Computed values

At the r²SCAN on r²SCAN+rVV10 geometries level, a free-standing wurtzite (P6_3mc) ZnO(0001) slab with 6 cation layers ((2×2) cell, NH2⁻(ads) on the (+) face, H⁺(ads) on the (−) face, 1 of each per 36 Å²) (remark: not checked against measurements; unsure, as the film's gap is nearly or fully closed in r2SCAN+rVV10; sensitive to the arrangement of H) shows a vacuum-level shift on going from the negatively to the positively polarised face of -3.62 eV. At the r²SCAN+rVV10 level, an isolated slab with 12 metal-atom layers built from bulk ferroelectric Pca21 ZrO2 in the (011) orientation (polar c axis, bare surfaces) (remark: not checked against measurements; it may have no barrier to the lower form; only metastable) shows a vacuum-level shift on going from the negatively to the positively polarised face of -2.31 eV. At the LDA on r²SCAN+rVV10 geometries level, an isolated slab with 8 metal-atom layers built from bulk ferroelectric Pca21 Hf0.5Zr0.5O2 in the (011) orientation (pristine surfaces, applied biaxial strain -3%, c-axis polarization, Hf and Zr occupying alternate cation planes) (remark: not checked against measurements; it may have no barrier to the lower form; only metastable) shows a vacuum-level shift on going from the negatively to the positively polarised face of -1.22 eV. According to HSE06 on r²SCAN+rVV10 geometries, an isolated slab with 5 metal-atom layers built from bulk ferroelectric Pca21 HfO2 in the (101) orientation (polar c axis, bare surfaces) (remark: not checked against measurements; it may have no barrier to the lower form; only metastable) has a vacuum-level shift on going from the negatively to the positively polarised face of -1.73 eV.